Computed values

rhombohedral PZT 50/50 (R3m), Ta in an interstitial position (Taᵢ) by HSE06 (remark: the guest may have taken a host atom's site; this charge state isn't settled) => shortest Ta–O separation, defect charge +1 1.91 Å